DFT results

Within r2SCAN+U, BaLaMnNbO6 (space group P1, no. 1) is found to have a Vzz at the Ba nucleus of -8.75 ×10²¹ V/m², a quadrupole asymmetry parameter for barium of 0.33, an abs(CQ) for Ba of 49.9 MHz, a position of the highest-frequency peak in the barium NQR spectrum of 25.4 MHz, a Vzz at the La nucleus of -11.1 ×10²¹ V/m² and a quadrupole asymmetry parameter for lanthanum of 0.35. Ca2AgAl (space group P4/mmm, no. 123) was studied in r2SCAN, where its Vzz at the Ca nucleus equals -0.51 ×10²¹ V/m², its quadrupole asymmetry parameter for calcium equals 0.00, its abs(CQ) for Ca equals 0.504 MHz, its position of the highest-frequency peak in the calcium NQR spectrum equals 0.108 MHz, its Vzz at the Ag nucleus equals -1.18 ×10²¹ V/m² and its quadrupole asymmetry parameter for silver equals 0.00. ZnHf4N3 (space group P6_3/mmc, no. 194) was studied in r2SCAN, where its Vzz at the Zn nucleus equals -10.3 ×10²¹ V/m², its quadrupole asymmetry parameter for zinc equals 0.00, its abs(CQ) for Zn equals 30.3 MHz and its position of the highest-frequency peak in the zinc NQR spectrum equals 9.10 MHz. Within r2SCAN, Mo2Ga2C (space group P6_3/mmc, no. 194) is found to have a Vzz at the Mo nucleus of -4.15 ×10²¹ V/m², a quadrupole asymmetry parameter for molybdenum of 0.00, an abs(CQ) for Mo of 2.21 MHz, a position of the highest-frequency peak in the molybdenum NQR spectrum of 0.662 MHz, a Vzz at the Ga nucleus of -14.4 ×10²¹ V/m² and a quadrupole asymmetry parameter for gallium of 0.00. Within r2SCAN, Fe3Co (space group P4/nmm) is found to have a Vzz at the Co nucleus of -0.37 ×10²¹ V/m², a quadrupole asymmetry parameter for cobalt of 0.00, an abs(CQ) for Co of 3.78 MHz and a position of the highest-frequency peak in the cobalt NQR spectrum of 0.811 MHz. Within r2SCAN, Mg2Pd5Au2 (space group C2/m, no. 12) is found to have a Vzz at the Mg nucleus of 0.46 ×10²¹ V/m², a quadrupole asymmetry parameter for magnesium of 0.39, an abs(CQ) for Mg of 2.20 MHz and a position of the highest-frequency peak in the magnesium NQR spectrum of 0.641 MHz. Within r2SCAN, reedmergnerite (NaSi3BO8) is found to have a Vzz at the Na nucleus of 1.18 ×10²¹ V/m², a quadrupole asymmetry parameter for sodium of 0.63, an abs(CQ) for Na of 2.96 MHz, a position of the highest-frequency peak in the sodium NQR spectrum of 1.58 MHz, a Vzz at the B nucleus of -0.27 ×10²¹ V/m² and a quadrupole asymmetry parameter for boron of 0.46. Cs2Rb4ZnFeO5 (space group Cm, no. 8) was studied in r2SCAN+U, where its Vzz at the Zn nucleus equals 20.2 ×10²¹ V/m², its quadrupole asymmetry parameter for zinc equals 0.27, its abs(CQ) for Zn equals 59.4 MHz, its position of the highest-frequency peak in the zinc NQR spectrum equals 17.6 MHz, its Vzz at the Fe nucleus equals 6.63 ×10²¹ V/m² and its quadrupole asymmetry parameter for iron equals 0.69. Within r2SCAN, Sc2SeS2 (space group Immm) is found to have a Vzz at the S nucleus of 1.05 ×10²¹ V/m², a quadrupole asymmetry parameter for sulfur of 0.00, an abs(CQ) for S of 1.76 MHz and a position of the highest-frequency peak in the sulfur NQR spectrum of 0.880 MHz. Within r2SCAN+rVV10, NaLi2IBr2 (space group Cmc2_1, no. 36) is found to have a Vzz at the Br nucleus of -2.55 ×10²¹ V/m², a quadrupole asymmetry parameter for bromine of 0.59, an abs(CQ) for Br of 19.0 MHz and a position of the highest-frequency peak in the bromine NQR spectrum of 10.1 MHz. YZrAs (space group P4/nmm, no. 129) was studied in r2SCAN, where its Vzz at the As nucleus equals 0.18 ×10²¹ V/m², its quadrupole asymmetry parameter for arsenic equals 0.00, its abs(CQ) for As equals 1.34 MHz and its position of the highest-frequency peak in the arsenic NQR spectrum equals 0.668 MHz. Sr3InGa (space group C2/m, no. 12) was studied in r2SCAN, where its Vzz at the In nucleus equals -10.5 ×10²¹ V/m², its quadrupole asymmetry parameter for indium equals 0.69, its abs(CQ) for In equals 196 MHz, its position of the highest-frequency peak in the indium NQR spectrum equals 31.4 MHz, its Vzz at the Ga nucleus equals -1.73 ×10²¹ V/m² and its quadrupole asymmetry parameter for gallium equals 0.42.